Calculated properties

crystal & symmetry & case & theory & remark & result \\
\hline
CoCu4Ni3 & P-4m2, #115 & manganese incorporated on the cobalt sublattice, 1 in 4 & BEEF-vdW & - & density of states within about 0.4 eV of the Fermi energy 0.935 states/eV per atom; spin polarisation of the electronic states near the Fermi level -47.58 %; net spin magnetisation per cell 12.63 Bohr magnetons; maximum spin magnetic moment on a single atom 3.480 Bohr magnetons \\
Fe8GaNbTa2 & P3m1, #156 & neutral iron vacancy (site 3 of 4), 36-atom cell & r²SCAN & doubtful: the cells may be in different spin or electronic states, so their differences needn't come from the stated change & density of states within about 0.4 eV of the Fermi energy 0.863 states/eV per atom; spin polarisation of the electronic states near the Fermi level -2.08 %; net spin magnetisation per cell 9.931 Bohr magnetons; maximum spin magnetic moment on a single atom 2.532 Bohr magnetons \\
Ba2LiO6Ru & Fm-3m, #225 & calcium incorporated on the barium sublattice, 1 in 8 & BLYP & - & density of states within about 0.4 eV of the Fermi energy 0.539 states/eV per atom; net spin magnetisation per cell 0.001 Bohr magnetons; maximum spin magnetic moment on a single atom 0.000 Bohr magnetons \\
Co7Pt & Fm-3m, #225 & nickel incorporated on the cobalt sublattice (next to 12 Co), 1 in 28 & PBEsol & - & density of states within about 0.4 eV of the Fermi energy 1.141 states/eV per atom; spin polarisation of the electronic states near the Fermi level -61.78 %; net spin magnetisation per cell 47.32 Bohr magnetons; maximum spin magnetic moment on a single atom 1.799 Bohr magnetons \\
B11 AuTi & - & ruthenium incorporated on the titanium sublattice, 1 in 16 & PBEsol & - & density of states within about 0.4 eV of the Fermi energy 0.661 states/eV per atom \\
CGeSi2 & Pmc2_1, #26 & - & PBEsol & - & density of states within about 0.4 eV of the Fermi energy 0.118 states/eV per atom \\
Y8Ge3TeSe4 & R-3m & neutral B interstitial, 32-atom cell & PBEsol & - & density of states within about 0.4 eV of the Fermi energy 0.306 states/eV per atom \\
Mn2NbV & P4/mmm, #123 & - & PBEsol & - & density of states within about 0.4 eV of the Fermi energy 0.565 states/eV per atom \\